compound  symmetry  system  theory  result
Y3InSb4O16  P2  temperature: 300, carriers: electrons, doping: 19  DFT-r2SCAN  electronic permittivity, as AMSET was given it 4.0; static permittivity, as AMSET was given it 13.7; polar phonon's effective energy 57 meV; longitudinal modulus, as AMSET was given it 233 GPa
AgScTe2  R-3m, rhombohedral  temperature: 600, bands: hse06, carriers: electrons, doping: 19  perturbation theory (r²SCAN)  electronic permittivity, as AMSET was given it 12.4
BeTe  P4/nmm  temperature: 300, bands: hse06, carriers: holes, doping: 19  perturbation theory (r²SCAN)  electronic permittivity, as AMSET was given it 6.3
Li2Zn2Se3  R-3m, rhombohedral  temperature: 300, bands: hse06, carriers: holes, doping: 19  perturbation theory (r²SCAN)  electronic permittivity, as AMSET was given it 5.7